Compound & System & Theory & Remark & Lowest-formation-energy charge state with the Fermi level at the valence band edge of amorphous In$_2$O$_3$ [e] \\
\hline
an O vacancy with 2 N in place of 2 O beside it near the interface of amorphous HfO2 on amorphous In2O3 & 0.0 Å into the amorphous HfO2 from interface 1 & TASK & one site in one model; shallow levels aren't counted; involves a charge at which two N have bonded as N2 or its anion; the defect moves or rebonds away from this site; includes a wider rearrangement of the stack; its depth differs with its charge & 6 \\